## Y4P2S3 in P-6m2, No. 187
MACE-MPA-0 (machine-learned potential) results
bulk modulus K: 70 GPa

## Sn2SSe2Te in P3m1, No. 156
PBE+D3(BJ) results
near-Fermi-level density of states (DOS, window half-width ≈ 0.2 eV): 0.474 states/eV per atom

## Mn6AlSn in P-6m2, No. 187
PET-OMat-S (machine-learned potential) results
remark: not the ground state
ΔEf: 0.02 eV per atom

## CaSrZr2O6 in P4/mmm, at 15 GPa
PBEsol results
mean atomic volume: 12.9 Å³/atom